InGaSb₂ [Cm, No. 8], Cm atomic arrangement with 54% mixed pairs; DFT-LDA (remark: doubtful: it includes the strain energy of another functional's geometry); total energy with respect to the Cm configuration with 58% unlike-atom pairs: 5.343 meV/atom
MgZnTe2 [Cm]; r2SCAN meta-GGA (remark: doubtful: it includes the strain energy of another functional's geometry); total energy with respect to the Cm configuration with 58% unlike-atom pairs: 7.007 meV/atom